DFT results

formula; case; functional; result
fluorinated monoclinic HfO2(-111), with 18.3 F per nm²; recoil ejection of F from the surface, kick 25° from the outward normal at a random open azimuth to the F atom, which has 1 F-Hf bond to the surface and is outermost, 1.31 nm² cell at 0 K, one trajectory after a recoil of 8.179 eV; r2SCAN molecular dynamics; "force pulling the F back (at 7.25 fs) 3.77 eV/Å; force pulling the F back (at 14.62 fs) 2.68 eV/Å; force pulling the F back (at 23.4 fs) 1.74 eV/Å; force pulling the F back (at 35.52 fs) 0.85 eV/Å; force pulling the F back (at 47.24 fs) 0.44 eV/Å"
AlN(0001), with NH2 on three in four of the top Al atoms and NH3 on the rest, then modified (NH2 replaced by F: 1.0 per nm²); recoil ejection of F from the surface, 1.00 nm² slab at 0 K, F launched at 9.106 eV along the outward normal from 0.80 Å below the top atom, 1 bond to substrate Al, single run; r2SCAN molecular dynamics; "force pulling the F back (at 5.73 fs) 2.51 eV/Å; force pulling the F back (at 11.92 fs) 1.97 eV/Å; force pulling the F back (at 17.45 fs) 1.63 eV/Å; force pulling the F back (at 24.54 fs) 1.43 eV/Å; force pulling the F back (at 30.85 fs) 1.20 eV/Å; force pulling the F back (at 38.91 fs) 0.95 eV/Å"